First-principles data

Ag3TeS3 in P21/m, #11
functional: r²SCAN
volume per atom: 23.3 Å³/atom

Sc5Ir4Pt in P4/mmm, #123
functional: r²SCAN
volume per atom: 16.8 Å³/atom

Tl2HgPaBr6 in P1
functional: r²SCAN+rVV10
volume per atom: 36.0 Å³/atom

Y4Cu3Ga in Pmm2, #25
functional: r²SCAN
volume per atom: 22.2 Å³/atom

ScInSn2 in P4/mmm, #123
functional: r²SCAN
volume per atom: 24.6 Å³/atom

Sr2Cu2In3 in C2/m, #12
functional: r²SCAN
volume per atom: 24.8 Å³/atom

La2Ir2Te in P63/mmc
functional: r²SCAN+rVV10
volume per atom: 27.3 Å³/atom

NaCuTiSeS2 in Cmcm, #63
functional: r²SCAN
volume per atom: 19.2 Å³/atom